Computed values

We ran r²SCAN on Hg2Zn2S3Se [P3m1] and found that its volume is 23.4 Å³/atom.
When Sr2PbTiO6 [P4/mmm] is calculated with GGA-PBEsol, the volume is 13.4 Å³/atom.
We ran PBE+D3(BJ) on CdHgS2 [P-4m2] and found that its volume is 25.7 Å³/atom.
When PbHgSSe [R3m] (at 4 GPa) is calculated with SevenNet-0 (machine-learned potential), the volume is 24.0 Å³/atom.